DFT results

formula & system & theory & e²qQ/h of ²⁷Al [MHz] & Voronoi spin population of the atom [electrons] \\
\hline
alpha-Al$_2$O$_3$ & Ni at an interstitial site, charge +3, spin 1/2, about Ci symmetry, nucleus: Al with 6 O at 1.80 to 1.98 Å and 1 Ni at 2.28 Å, 2.28 Å from the atom with the most spin, mean of 2 alike & DD-PBE0 on HSE06 geometries & -1.03 & -0.002 \\
wurtzite AlN & Ir replacing Al, charge -1, spin 3/2, about C3v symmetry, nucleus: Al with 4 N at 1.84 to 1.91 Å, 3.01 Å from the atom with the most spin, mean of 3 alike & DD-PBE0 on HSE06 geometries & -4.61 & 0.013 \\